compound & space group & case & functional & remark & result & lab value \\
\hline
WMoCuAl5 & P4/mmm & -0.8% biaxial strain in the (001) plane & DFT (LDA) & doubtful & near-Fermi-level density of states (DOS, window half-width ≈ 0.2 eV) 0.118 states/eV per atom & - \\
Ti3VO8 & P-4m2 & +3% uniaxial strain along [001] & DFT (LDA) & - & maximum site-projected spin moment 1.035 μB & - \\
NbBiSr$_2$O$_6$ & I4/m, no. 87 & at 5 gigapascals & DFT-PBEsol & - & V/N 14.1 Å3/atom & - \\
Mg3S2Se & P-3m1 & - & DFT (LDA) & - & computed energy band gap 1.90 eV & - \\
TaGeSi & P3$_2$12, no. 153 & - & DFT-PBEsol & - & V/N 15.1 Å3/atom & - \\
fluorite CdF$_2$ & - & - & DFT-PBE & - & lowest zone-center optical phonon frequency (negative if imaginary) 200.8 cm^-1; mean electronic dielectric constant ε$_∞$ 2.818; isotropically averaged refractive index n(λ → ∞) 1.679; optical birefringence (extraordinary minus ordinary) 0.000 & electronic permittivity 2.4 (fluorite, 80 K), refractive index 1.562 (at 589 nm) \\
OsPt2Ni & P4/mmm & - & DFT-r2SCAN & - & formation energy from the elements 0.19 eV/atom & - \\
Ag1 As2 Cu1 S2 & #31 & biaxial ε∥ = -0.5%, (001) plane & PBE+D3(BJ) & - & near-Fermi-level density of states (DOS, window half-width ≈ 0.4 eV) 0.090 states/eV per atom & - \\